{"formula": "GeBi4S7", "sg": "Cm", "xc": "HSE06", "calculated widest gap in the density of states around EF [eV]": 1.319, "calculated HOMO-LUMO energy gap ΔEHL [eV]": 1.319}
{"formula": "GeSi5(010)", "sg": "P2_1/m", "case": "3.9 Å film, hydrogen-capped", "xc": "mBEEF", "electron affinity (EA) [eV]": 3.01}
{"formula": "KV2Br2Cl4", "sg": "C2", "xc": "r2SCAN", "cell volume per atom [Å³ per atom]": 27.9}
{"formula": "Ca2CuGe2(010)", "sg": "C2/m", "case": "6.5 Å film", "xc": "r2SCAN", "DOS within ~0.2 eV of EF [states/eV per atom]": 0.640}
{"formula": "Sb2SeTe2", "sg": "C2/m", "xc": "SevenNet-l3i5+D3(BJ) (machine-learned potential)", "Voigt–Reuss–Hill shear modulus [GPa]": 15.47, "Hill Young's modulus EH [GPa]": 39.94, "Poisson's ratio νH in the Hill approximation": 0.291}
{"formula": "Pd2CuIn4(10-11)", "sg": "R-3m", "case": "10.9 Å film", "xc": "HSE06", "calculated electronic band gap [eV]": 0.00}
{"formula": "TaW3MoN5", "sg": "P3m1", "xc": "r2SCAN+D3(BJ)-ATM", "DOS within ~0.4 eV of EF [states/eV per atom]": 0.439}
{"formula": "HfSn3S5Se3", "sg": "Pm", "case": "bismuth substituting for tin (site 2 of 3), 1 in 9", "xc": "HSE06+D3(BJ)", "remark": "doubtful", "calculated widest gap in the density of states around EF [eV]": 0.294, "calculated HOMO-LUMO energy gap ΔEHL [eV]": 0.294, "total magnetization of the cell [μB]": 1}